Simulation summary

Within DFT-r2SCAN, monoclinic ZnMoO4 (space group P2/c) is found to have an average distance d_avg from Zn to the 6 nearest atoms of 2.108 angstrom.
monoclinic MnZnMo2O8 (space group P2) (1 + 1 superlattice) was studied in DFT-r2SCAN, where its average distance d_avg from Zn to the 6 nearest atoms equals 2.116 angstrom and its average distance d_avg from Mn to the 6 nearest atoms equals 2.119 angstrom.